compound, space group, case, theory, remark, result
MgPt2Ni, Cmmm, shear strain of +6.75% between the [010] and [100] directions, AM05, -, density of states within about 0.2 eV of the Fermi level 0.977 states/eV per atom; mean Fermi velocity 3.550 10⁵ m/s; largest spin moment on one atom 0.000 μB; energy relative to the unstrained cell 22.37 meV/atom; shear stress 7.691 GPa
CdCo2P2, I4/mmm, biaxially strained by -0.75% in the (100) plane, HSE06, -, "density of states within about 0.2 eV of the Fermi level 0.299 states/eV per atom; energy relative to the unstrained cell 1.348 meV/atom; mean in-plane stress, positive in tension -2.211 GPa"
HfW2SiC4, P3m1, -, HSE06, -, density of states within about 0.2 eV of the Fermi level 0.166 states/eV per atom
ZrTaRu2, P4/mmm, -, optB88-vdW, -, density of states within about 0.2 eV of the Fermi level 0.876 states/eV per atom; mean Fermi velocity 3.582 10⁵ m/s
SrPdRhGe2, I-4m2, -, HSE06, -, density of states within about 0.2 eV of the Fermi level 0.479 states/eV per atom; elastic constant C11 142.5 GPa; elastic constant C12 37.02 GPa; elastic constant C13 65.75 GPa; elastic constant C33 112.1 GPa; elastic constant C44 53.39 GPa
Ti3Ir2Si3, P-62m, -, PBEsol, -, density of states within about 0.2 eV of the Fermi level 0.705 states/eV per atom; shear modulus (Hill average) 86.77 GPa; Young's modulus (Hill average) 223.9 GPa; elastic constant C11 281.2 GPa; elastic constant C12 114.8 GPa; elastic constant C13 126.5 GPa
PtNiGeSi, Pmm2, at 2.5 gigapascals, HSEsol, -, density of states within about 0.2 eV of the Fermi level 0.165 states/eV per atom; mean Fermi velocity 8.091 10⁵ m/s
Hf3ZrCN3, Pm-3m, -, HSE06, -, density of states within about 0.2 eV of the Fermi level 0.215 states/eV per atom; shear modulus (Hill average) 199.4 GPa; Young's modulus (Hill average) 481.9 GPa; elastic constant C11 588.0 GPa; elastic constant C12 119.0 GPa; elastic constant C44 178.9 GPa
SrAlSn, P-6m2, -, r2SCAN, -, density of states within about 0.2 eV of the Fermi level 0.361 states/eV per atom; mean Fermi velocity 6.715 10⁵ m/s
TaTiSi4, Cm, -, MS2, -, density of states within about 0.2 eV of the Fermi level 0.416 states/eV per atom
ZrMo2NbN4, P4/mmm, on the lattice of ZrTi2NbN4, r2SCAN, -, density of states within about 0.2 eV of the Fermi level 0.616 states/eV per atom
SnPb3C2Ge2, Pmm2, biaxially strained by +1.6% in the (001) plane, r2SCAN, -, "density of states within about 0.2 eV of the Fermi level 0.267 states/eV per atom; energy relative to the unstrained cell 3.703 meV/atom; mean in-plane stress, positive in tension 1.451 GPa"
Hf2WS3Te3, P3m1, -, rVV10, -, density of states within about 0.2 eV of the Fermi level 0.323 states/eV per atom; shear modulus (Hill average) 21.85 GPa; Young's modulus (Hill average) 54.26 GPa; elastic constant C11 93.73 GPa; elastic constant C12 20.81 GPa; elastic constant C13 14.29 GPa
C11b Cr2Al, -, biaxially strained by -1.6% in the (110) plane, r2SCAN, -, "density of states within about 0.2 eV of the Fermi level 0.772 states/eV per atom; mean Fermi velocity 3.006 10⁵ m/s; energy relative to the unstrained cell 8.214 meV/atom; mean in-plane stress, positive in tension -6.753 GPa"
TaTiMn4, F-43m, -, r2SCAN, doubtful, density of states within about 0.2 eV of the Fermi level 0.567 states/eV per atom; spin polarisation near the Fermi level 44.95 %; shear modulus (Hill average) 101.2 GPa; Young's modulus (Hill average) 256.9 GPa; elastic constant C11 317.0 GPa; elastic constant C12 119.9 GPa
ZrCu2Ni2Ga, Imm2, -, vdW-DF, -, density of states within about 0.2 eV of the Fermi level 0.721 states/eV per atom
Ti2Pt, I4/mmm, -, GAM, -, "density of states within about 0.2 eV of the Fermi level 0.622 states/eV per atom; mean Fermi velocity 4.495 10⁵ m/s; Drude plasma energy (mean over directions) 4.723 eV; Drude plasma energy (in the basal plane) 5.107 eV; Drude plasma energy (along c) 3.841 eV; resistivity times mean free path, ρλ (mean over directions) 10.84 10⁻¹⁶ Ω m²"
TaVGa, Imma, -, N12, -, density of states within about 0.2 eV of the Fermi level 0.760 states/eV per atom
PtTe, R-3m, "(0001) plane strained biaxially by +1.6%, remaining dimensions unchanged", r2SCAN+D3(BJ), -, "density of states within about 0.2 eV of the Fermi level 0.447 states/eV per atom; mean Fermi velocity 8.067 10⁵ m/s; energy relative to the unstrained cell 7.722 meV/atom; mean in-plane stress, positive in tension 3.266 GPa"
Ta4Zr2C3, P3m1, -, r2SCAN-L, -, density of states within about 0.2 eV of the Fermi level 0.727 states/eV per atom
LiGaTe2, P3m1, -, LDA, doubtful, density of states within about 0.2 eV of the Fermi level 0.326 states/eV per atom
Mo2VC2, R-3m, using the Ta2VC2 cell parameters, PBEsol, -, "density of states within about 0.2 eV of the Fermi level 0.696 states/eV per atom; Drude plasma energy (mean over directions) 5.510 eV; Drude plasma energy (in the basal plane) 5.879 eV; Drude plasma energy (along c) 4.687 eV; resistivity times mean free path, ρλ (mean over directions) 7.685 10⁻¹⁶ Ω m²; resistivity times mean free path, ρλ (in the basal plane) 6.902 10⁻¹⁶ Ω m²"
Ag, Fm-3m, "ε_[110] = -2%, uniaxial", HSE12s, -, density of states within about 0.2 eV of the Fermi level 0.233 states/eV per atom; mean Fermi velocity 16.23 10⁵ m/s
TaNb, Fd-3m, -, MS0, -, density of states within about 0.2 eV of the Fermi level 1.349 states/eV per atom; mean Fermi velocity 5.657 10⁵ m/s